Compound, Symmetry, System, Theory, Remark, Result
ordered NbAs0.25P0.75, C2, +2.25% biaxial strain parallel to (010), DFT (r2SCAN), doubtful, density of states within about 0.2 eV of the Fermi level 0.113 states/eV per atom
ordered W0.5Mo0.5N, Pmm2, +1.5% strain applied along the [010] axis, r2SCAN+rVV10, -, "density of states within about 0.2 eV of the Fermi level 0.502 states/eV per atom; mean Fermi velocity 5.550 10⁵ m/s; energy relative to the unstrained cell 4.374 meV/atom; uniaxial stress, positive in tension 9.095 GPa"
AlB2-type TiB2, P6/mmm, +2.25% shear strain between [0001] and [1-100], DFT-PBE, -, density of states within about 0.2 eV of the Fermi level 0.131 states/eV per atom; energy relative to the unstrained cell 3.480 meV/atom; shear stress 5.800 GPa
B2NAs, C2/m, "-3% biaxial strain in (001), no Poisson relaxation", rVV10, -, "density of states within about 0.2 eV of the Fermi level 0.113 states/eV per atom; energy relative to the unstrained cell 17.97 meV/atom; mean in-plane stress, positive in tension -8.883 GPa"
IrCo2Ni, Pmmm, +3.6% shear strain between [010] and [001], DFT-PBEsol, not the ground state, density of states within about 0.2 eV of the Fermi level 1.568 states/eV per atom; mean Fermi velocity 2.355 10⁵ m/s; spin polarisation near the Fermi level -26.54 %; largest spin moment on one atom 1.571 μB
CaSi2, P6/mmm, in the BaSi2 lattice, PBE+D3(BJ), -, density of states within about 0.2 eV of the Fermi level 0.565 states/eV per atom; mean Fermi velocity 7.209 10⁵ m/s; elastic constant C11 20.09 GPa; elastic constant C12 78.36 GPa; elastic constant C13 4.89 GPa; elastic constant C33 22.78 GPa
TaNbCo6, P-6m2, -, rSCAN, -, density of states within about 0.2 eV of the Fermi level 0.828 states/eV per atom
Ba6AgIn, P-6m2, pressurized to 1 GPa, r2SCAN+SOC, -, density of states within about 0.2 eV of the Fermi level 1.265 states/eV per atom
BaPt5, P6/mmm, -0.5% biaxial strain parallel to (11-20), AM05, -, density of states within about 0.2 eV of the Fermi level 0.617 states/eV per atom
ZrTaC2, P4/mmm, -, DFT-PBEsol, -, density of states within about 0.2 eV of the Fermi level 0.283 states/eV per atom; mean Fermi velocity 7.419 10⁵ m/s
PtPbCSn, P3m1, -, rev-vdW-DF2, -, density of states within about 0.2 eV of the Fermi level 0.495 states/eV per atom
CoB, Pnma, at 2.5 GPa, rSCAN, doubtful, density of states within about 0.2 eV of the Fermi level 0.177 states/eV per atom